DFT results

GaN etching by aqueous HF₂⁻ plus NH₄⁺ (cluster Ga(OH)₂(H₂O)-NHGa(OH)₂(H₂O), Ga-N bond broken), 3 further explicit waters, etchant at 1 mol/L, its parts already together, a path on which the metal first binds the new group; ωB97M-V/SMD//B3LYP-D4 (remark: this method missed its lab check; includes the metal's uptake of water; the metal may hold too few waters; forms with a further bridge, which can be much lower, were left out); free energy of the Ga–F bond-forming transition state TS1 relative to the isolated reactants at 25 °C: 0.0 kJ/mol
aqueous cleavage of the Si-C bond of SiF3-CH=CH2 (a cluster model of a low-k film, as made or after a plasma) by acid hydrolysis with H3O⁺, 3 further explicit waters, etchant at 1 mol/L, associative path; r2SCAN-D4/SMD//B3LYP-D4 (remark: this method missed its lab check; no saddle was found, so a constrained structure stands in for it; in ωB97M-V/SMD it lies below a neighboring minimum, so is no barrier from that side; probably too high, as the hydronium must stay beside the bond); free energy of the Si–O bond-forming transition state TS1 relative to the isolated reactants at 25 °C: 51.8 kJ/mol